First-principles data

We ran PBEsol on WPd2NiGe2 [P-4m2] (at 6 GPa) and found that its density of states within about 0.2 eV of the Fermi level is 1.008 states/eV per atom. When Ba2MgMnO6 [Fm-3m] is calculated with r2SCAN, the density of states within about 0.2 eV of the Fermi level is 0.861 states/eV per atom, the spin polarisation near the Fermi level is 98.99 % and the largest spin moment on one atom is 2.317 μB. When Ni3Co2 [Cmmm] (on the lattice of Rh3Co2) is calculated with AM05, the density of states within about 0.2 eV of the Fermi level is 1.529 states/eV per atom, the spin polarisation near the Fermi level is -77.69 % and the largest spin moment on one atom is 1.811 μB. When scandium monoselenide [P63/mmc] is calculated with PBEsol, the density of states within about 0.2 eV of the Fermi level is 0.687 states/eV per atom, the mean Fermi velocity is 3.363 10⁵ m/s, the shear modulus (Hill average) is 51.29 GPa, the Young's modulus (Hill average) is 129.6 GPa, the elastic constant C11 is 134.5 GPa and the elastic constant C12 is 46.54 GPa. When K2BaIrO5 [Immm] (-0.5% biaxial strain in the (001) plane) is calculated with SG4, the density of states within about 0.2 eV of the Fermi level is 0.693 states/eV per atom, the energy relative to the unstrained cell is 0.662 meV/atom and the mean in-plane stress, positive in tension is -1.141 GPa. When YbPd5Al2 [I4/mmm] is calculated with r2SCAN (remark: doubtful), the density of states within about 0.2 eV of the Fermi level is 0.329 states/eV per atom. When PdIn2F5 [P4/mmm] is calculated with r2SCAN, the density of states within about 0.2 eV of the Fermi level is 0.067 states/eV per atom. We ran GFN1-xTB (tight binding) on AgCu2I4 [P-42m] (at 1 GPa) and found that its density of states within about 0.2 eV of the Fermi level is 1.062 states/eV per atom. When Ta2CN [P4/mmm] is calculated with PBEsol, the density of states within about 0.2 eV of the Fermi level is 0.366 states/eV per atom, the mean Fermi velocity is 9.652 10⁵ m/s and the energy relative to the P3m1 structure is -492.7 meV/atom. When Mn2Co3Si [P-3m1] is calculated with rMS-RPBEl, the density of states within about 0.2 eV of the Fermi level is 0.309 states/eV per atom, the spin polarisation near the Fermi level is 99.98 % and the largest spin moment on one atom is 3.030 μB. We ran HSEsol on PtAu2AgIn2 [R3m] and found that its density of states within about 0.2 eV of the Fermi level is 0.335 states/eV per atom. When CrRu2Rh6 [C2/m] (+2.4% biaxial strain in the (001) plane) is calculated with r2SCAN, the density of states within about 0.2 eV of the Fermi level is 1.118 states/eV per atom and the mean in-plane stress, positive in tension is 12.00 GPa. When RuPd4NiSi3 [Amm2] is calculated with HSE06, the density of states within about 0.2 eV of the Fermi level is 0.321 states/eV per atom. When WMo3 [P2/m] (+1.5% uniaxial strain along [001]) is calculated with WC, the density of states within about 0.2 eV of the Fermi level is 0.601 states/eV per atom and the mean Fermi velocity is 6.931 10⁵ m/s. We ran rev-vdW-DF2 on Cr2PdTe6 [P-31m] (+1% uniaxial strain along [11-20]) and found that its density of states within about 0.2 eV of the Fermi level is 0.447 states/eV per atom, its spin polarisation near the Fermi level is 34.97 %, its largest spin moment on one atom is 2.693 μB, its energy relative to the unstrained cell is 0.331 meV/atom and its uniaxial stress, positive in tension is 0.465 GPa. We ran PBEsol on Ta4N3 [I4/mmm] and found that its density of states within about 0.2 eV of the Fermi level is 0.326 states/eV per atom.